Y9Ga5S21 (R3) by r²SCAN => magnetic moment per atom 0.0 μB per atom
monoclinic Ba5Nb2O11 (No. 15) by r²SCAN => magnetic moment per atom 0.0 μB per atom